The (011) facet of Cu₂GeTe₃ [Imm2, no. 44] (Te-terminated, with Ge beneath and, on the other side, Cu-terminated, with Te beneath) was studied in r2SCAN+rVV10, where its average surface energy equals 0.54 J m⁻² and its isotropic part of the mean tensile surface stress equals 0.4 N/m.